Calculated properties

[rev-vdW-DF2] Ge2As2Te5 [P-3m1]: volume = 27.6 A^3/atom
[PBE] titanium carbide Ti8C5 [R-3m], -1.5% uniaxial strain along [0001]: a-axis lattice constant = 6.152 Å, length of lattice vector c = 14.65 Å, ρ_calc = 4.595 g/cc, average nearest-neighbor distance ⟨dNN⟩ = 2.112 Å, d_min(Ti–first shell) = 2.102 Å, distance from Ti to its farthest first-shell neighbor = 2.164 Å; vs measured: unstrained Ti8C5 (trigonal ordered, R-3m): a = 6.115, c = 14.9 Å
[r2SCAN] Pt2S2Se3SnTe, atomically thin sheet (remark: doubtful): electron affinity (EA) = 4.77 eV
[r2SCAN] Sr2Si (distrontium silicide) [Fm-3m], on the lattice of Ca2Si: average nearest-neighbor distance ⟨dNN⟩ = 3.103 Å, mean bond length between the Sr site and its 4 nearest neighbours = 3.103 Å
[LDA] Sc2SeTe [P3m1]: volume = 23.3 A^3/atom
[r2SCAN] calcium nickel tin oxide CaNi2SnO6 [Amm2]: net spin moment = 0.18 μB/atom
[SevenNet-0 (machine-learned potential)] GeO8SiW2 [C2/m]: bulk modulus K = 221 GPa
[r2SCAN+rVV10] Ca2Pb3Sn3 intermetallic [P-4m2], +0.75% biaxial strain in the (001) plane (remark: doubtful): density of states within about 0.2 eV of the Fermi energy = 0.393 states/eV per atom
[PBEsol] Na2SbNbO6 [R-3]: static dielectric constant ε0 = 32.7
[BLYP] niobium tin sulfide NbSn3S8 [R-3m]: volume = 26.7 A^3/atom
[PET-OMat-S (machine-learned potential)] ZnSiN2 (zinc silicon nitride) [P3m1]: volume = 10.8 A^3/atom
[PBE+U] lithium copper manganese fluoride Li4Cu2Mn3F18 [C2]: net spin moment = 0.33 μB/atom
[LDA] B2NSb [P-6m2]: E_f = 1.48 eV atom⁻¹
[PBE] gallium aluminum phosphide GaAlP2 [P3m1], at 2 GPa: average electron effective mass = 0.29 m_e
[PBE] potassium copper hydride KCuH3 [I4/mcm], +3% biaxial strain in the (001) plane, other dimensions held (remark: without LO-TO splitting): highest optical phonon frequency at Γ = 1564 cm^-1
[r2SCAN+D4] Cu2O (cuprous oxide) [Pn-3m], +4.5% shear strain between [001] and [110]: computed VBM–CBM gap = 0.65 eV; vs measured: unstrained Cu2O (cuprite, Pn-3m): band gap 2.17 eV